Calculated properties

According to DFT-r2SCAN, KPbF5 in C2/c has a formation energy of -2.42 eV/atom.
According to DFT-r2SCAN, Pd$_{2}$CuSn in Pmma has a formation energy of -0.32 eV/atom.
According to DFT-r2SCAN, DyZrSb in I4/mmm has a formation energy of -0.93 eV/atom.
At the DFT-HSE06 level, AgCuZnSiTe$_{4}$ in I$\bar{4}$ shows a formation energy of -0.31 eV/atom.
At the DFT-r2SCAN level, NdRh₂P₂ in #129 shows a formation energy of -1.22 eV/atom.
At the DFT-r2SCAN level, Ti$_{3}$InO in Pm$\bar{3}$m shows a formation energy of -1.25 eV/atom.
At the DFT-r2SCAN level, Ti4In2C in I41/amd shows a formation energy of -0.52 eV/atom.
At the DFT-r2SCAN level, Sr$_{2}$InGe$_{3}$ in Pnma shows a formation energy of -0.58 eV/atom.
At the DFT-HSE06 level, DyAgTe$_{2}$ in P$\bar{4}$2$_{1}$m shows a formation energy of -1.12 eV/atom.
According to r2SCAN+rVV10, Cs$_{3}$InAs$_{2}$ in Ibam has a formation energy of -0.63 eV/atom.
At the DFT-r2SCAN level, Hf7WO16 in Fm-3m shows a formation energy of -3.47 eV/atom.
According to DFT-r2SCAN, W$_{5}$Mo$_{4}$ in I4/mmm has a formation energy of 0.01 eV/atom.
According to DFT-r2SCAN, Zr5CuSb3 in P63/mcm has a formation energy of -0.78 eV/atom.
At the HSE06+D3 level, In3Al5O12 in Ia-3d shows a formation energy of -2.60 eV/atom.
As measured, Al2Si2O7 (metakaolinite) has a formation enthalpy of -3341 kJ/mol (298 K). According to r2SCAN0, Al$_{2}$Si$_{2}$O$_{7}$ in C2/c has a formation energy of -3.22 eV/atom.
According to DFT-PBEsol, Nb4AlC2 in Cmcm has a formation energy of -0.52 eV/atom.
At the DFT-r2SCAN level, Fe$_{8}$Al$_{2}$Si in R$\bar{3}$m shows a formation energy of -0.20 eV/atom.
At the r2SCAN+rVV10 level, α-B$_{6}$O shows a formation energy of -0.76 eV/atom.
According to DFT-r2SCAN, Pd2Au3 in Cmcm has a formation energy of -0.10 eV/atom.
According to DFT-r2SCAN, Ca$_{7}$SnSb$_{2}$O$_{2}$ in I4mm (NSP calculation) has a formation energy of -1.79 eV/atom.
According to DFT-r2SCAN, Cd$_{16}$ReSi$_{15}$N$_{32}$ in P1 has a formation energy of -0.64 eV/atom.
According to DFT-r2SCAN, Pd$_{5}$Pt$_{5}$Al$_{2}$ in C2/m has a formation energy of -0.47 eV/atom.
At the r2SCAN+rVV10 level, Y$_{2}$(CN$_{2}$)$_{3}$ in R$\bar{3}$c shows a formation energy of -0.95 eV/atom.
At the DFT-r2SCAN level, Pb$_{16}$Zn$_{4}$Ti$_{4}$Nb$_{7}$SbO$_{48}$ in Cm shows a formation energy of -2.15 eV/atom.